Computed values

Within RPBE//rev-vdW-DF2, CH3CH(CH3)NH* on Al-terminated NiAl(100) (remark: the same calculation in rev-vdW-DF2 missed its lab check) is found to have an E_f [CH4(g)/NH3(g)/H2(g) reference] of 1.36 eV.
Within RPBE//rev-vdW-DF2, SiH2CH3 on Ni/Si-terminated NiSi(111) with preadsorbed acac (1.9 nm⁻²) (1.54 nm² cell, acac: acetylacetonate) (remark: the same calculation in rev-vdW-DF2 missed its lab check on clean surfaces) is found to have an E_f [CH4(g)/SiH4(g)/H2(g) reference] of 0.27 eV.
O vacancy near the amorphous HfO2/amorphous Al2O3 interface (layer: amorphous HfO2, distance from interface 1: 0.9 Å, bonded atoms: 1 Al + 2 Hf, Fermi level: VBM of a-HfO2, reference: O2 molecules) was studied in HSE06 (remark: one site in one model; a nearby site is lower; a lower state of another sort isn't counted; not checked against measurements), where its E^f (q = +1) equals 3.19 eV.
Within HSE06, an O vacancy near the interface of amorphous Y2O3 on amorphous SiO2 (0.7 Å into the amorphous Y2O3 from interface 1, at a site bonded to 1 Si + 3 Y, Fermi level at the VBM of amorphous Y2O3, against O2 molecules) (remark: one site in one model; a nearby site is lower; a lower state of another sort isn't counted; a lower structure may be missing; not checked against measurements) is found to have an E^f (q = +2) of 1.62 eV.